Simulation summary

We ran r2SCAN+D3(BJ) on triclinic C16H14IN3O2 in P1 (remark: doubtful) and found that its m_e* is 6.46 m_0.
When trigonal Ga6P2AsSb3 in P3m1 is calculated with DFT-r2SCAN, the heat of formation is -0.28 eV/atom.